Computed values

| crystal | symmetry | case | theory | remark | result | experiment |
|---|---|---|---|---|---|---|
| Mg2AsI | R3m, no. 160 | - | PBE+D3(BJ) | - | theoretical energy gap 0.8 eV | - |
| BaSr2Ge3O9 | P4/mmm, no. 123 | - | MACE-MPA-0 (machine-learned potential) | - | lowest zone-center optical phonon frequency (negative if imaginary) 101.9 1/cm | - |
| Ag2CuSn | P-6m2, no. 187 | at 12 GPa | r2SCAN | - | unit-cell parameter a 2.936 angstrom; c 17.45 angstrom; mass per unit volume 10.14 g/cm3; average distance from each atom to its closest neighbor 2.707 angstrom; distance from silver to the closest atom in its first coordination shell 2.609 angstrom; maximum distance from Ag to its first-shell neighbors 2.972 angstrom | - |
| Ru2AsSi | Fm-3m, no. 225 | - | LDA | doubtful | DOS within ~0.2 eV of EF 0.588 states/eV per atom; Fermi-surface average of vF 4.844 10⁵ m/s | - |
| InGaO3 | R32 | - | PBE0@PBE | - | theoretical energy gap 3.6 eV | InGaO3 (β-Ga2O3 type, C2/m): band gap 3.3 eV (approximate) |
| Hf4NbN5 | I4/mmm | +2.4% biaxial strain in the (100) plane | PBE | - | c 23.19 angstrom; mass per unit volume 12.28 g/cm3; average distance from each atom to its closest neighbor 2.251 angstrom; distance from nitrogen to the closest atom in its first coordination shell 2.219 angstrom; maximum distance from N to its first-shell neighbors 2.354 angstrom; relative change in the (100) interplanar spacing -1.649 % | - |
| LuCdSn | F-43m, no. 216 | - | optB88-vdW | - | DOS within ~0.2 eV of EF 0.671 states/eV per atom; Fermi-surface average of vF 5.855 10⁵ m/s | - |
| Ta3Al3C5 | P63/mmc, no. 194 | uniaxial strain ∥ [1-100]: +1% | PBEsol | - | atomic volume 11 A^3/atom | - |
| InI | - | sheet | r2SCAN | - | formation energy from the elements -0.6 eV/atom | - |
| ordered InP0.25As0.75 | Cmm2, no. 35 | (100) in-plane biaxial strain of +3.6% | PET-OMAD-S+D3(BJ) (machine-learned potential) | - | atomic volume 28 A^3/atom | - |
| cubic strontium titanate | - | uniaxial strain ∥ [110]: -1.2% | PBE | - | strain energy 1.583 meV atom⁻¹; σ (uniaxial, tension positive) -3.341 GPa | - |
| sulfur (S) | P3121, no. 152 | - | PBEsol | - | bulk modulus 12 GPa | S (orthorhombic, Fddd): bulk modulus 7.7 GPa |